CuMgVO4 [Cmcm], (010) surface, ending in 2 O over Cu, from the bulk band edges by hybrid DFT (HSE06) → ionization potential 6.76 eV
ScIn(AsO4)2 [I-4m2], (110) surface, ending in 2 O over ScAs, from the bulk band edges by DFT (r2SCAN) → electron affinity 5.01 eV